DFT results

Li3GaGe2(0 1 0) (#63) was studied in r2SCAN+rVV10, where its E_vac − E_F equals 2.96 eV.
The (01-12) surface of In2Te (P-3m1) was studied in r2SCAN+rVV10, where its E_vac − E_F equals 3.80 eV.
TiNbRu2(2 1 1) (#225) was studied in r²SCAN, where its E_vac − E_F equals 3.85 eV.
Ir2Ga2Si(02-21) (#164) was studied in PBEsol, where its E_vac − E_F equals 4.72 eV.